Q: What does r2SCAN give for SSc2Si (space group Cmcm, no. 63)?
A: The 300 K resistivity of 8-nm-wide square nanowires from r2SCAN, corrected for spin-orbit interaction where applicable is 42.3 micro-ohm cm, the electron transport relaxation time τtr at 300 K (Drude model, r2SCAN, incl. any SOC correction) is 13.7 fs, the phonon-limited resistivity at 77 K from the Ziman formula (r2SCAN, including any spin-orbit correction) is 4.08 micro-ohm cm, the r²SCAN intraband plasma frequency with spin-orbit coupling correction, if any is 3.03 eV, the temperature coefficient of the phonon-limited resistivity at 300 K is 0.390 % per K and the maximum-to-minimum directional resistivity ratio from r2SCAN with any spin-orbit coupling correction is 1.75.

Q: What does r2SCAN give for Ge2HfPt2Zr (space group P-4m2, no. 115)?
A: The mass density is 11.47 g/cm3, the decomposition energy (negative if stable) is 0 meV per atom and the E_coh is 6.29 eV atom⁻¹.

Q: What does r2SCAN+rVV10 give for F7PSi (space group Pmn2_1, no. 31)?
A: The bulk elastic modulus is 9 GPa.

Task: estimate the r2SCAN result for FeScSi3 (space group I4mm, no. 107).
Answer: mass density 4.19 g/cm3, decomposition energy (negative if stable) 144 meV per atom, E_coh 4.91 eV atom⁻¹ and DOS at the Fermi level 0.37 per eV per atom

Q: What does PBEsol, with HSE06's band energies give for BaBiMg2Sb (space group P3m1, no. 156) (carriers: electrons)?
A: The best-axis electron mobility from a full-matrix-element calculation is 140 cm²/(V s), the electron mobility perpendicular to the c axis in a tetragonal, trigonal or hexagonal crystal is 140 cm²/(V s), the electron mobility μn parallel to c (tetragonal, trigonal or hexagonal symmetry) is 37 cm²/(V s), the weighted electron mobility μ(m*_DOS/me)^(3/2) is 140 cm²/(V s), the electron momentum relaxation time is 21 fs and the n-type Seebeck coefficient magnitude predicted by that model for 10¹⁸ carriers/cm³ is 490 uV/K.

Task: estimate the phonons at Γ and the response to a field (r2SCAN+rVV10) result for As4BaCe2Ra (space group Imma, no. 74) (temperature: 600, bands: hse06, carriers: holes, doping: 19).
Answer: AMSET input static dielectric constant ε0 30.2 and effective polar optical phonon energy 23 meV

Task: estimate the r2SCAN result for La2MgO4 (space group Pbam) (remark: without LO-TO splitting).
Answer: highest phonon wavenumber at q = 0 (without LO–TO splitting) 602 cm⁻¹

Task: estimate the r2SCAN result for CuNaO2 (space group Pnnm, no. 58).
Answer: magnetic moment 0.0 Bohr magnetons per atom

Q: What does MPB, on r2SCAN with the gap of HSE06 give for NaLi2Ca3Mg3SbAs2Te3 (space group P31m)?
A: The minimum waveguide pitch (two guides, λ = 532 nm) is 453 nm.

Q: What does r2SCAN give for Ge2Se2Te (space group P4/nmm, no. 129)?
A: The middle principal plasma frequency normalised by the highest is 1, the flat-surface absorptance averaged over the solar spectrum is 45 %, the visible light transmittance of a film 10 nm thick is 12 %, the plasmonic quality factor −ε1/ε2 at 633 nm is 0.00, the R(633 nm) is 55 % and the difference in %R between polarizations (λ = 633 nm) is 27 points.

Q: What does r2SCAN+U give for Ag3AuCu8O6 (space group C2/m, no. 12)?
A: The modulus of elasticity in shear is 8 GPa and the Young's modulus is 24 GPa.

Task: estimate the HSE06 result for SeSi (space group Cmc2_1, no. 36).
Answer: computed minimum direct band gap 1.06 eV